DFT results

[r2SCAN+rVV10] C16H8O3 (space group P-1): mean Bader atomic volume of carbon = 10.2 Å3, mean Bader atomic volume of hydrogen = 6.4 Å3, mean Bader atomic volume of oxygen = 17.8 Å3
[r2SCAN+rVV10] RbAgPb₂Br₆ (space group No. 146): mean Bader atomic volume of rubidium = 28.7 Å3, mean Bader atomic volume of silver = 21.4 Å3, mean Bader atomic volume of lead = 25.7 Å3, mean Bader atomic volume of bromine = 40.1 Å3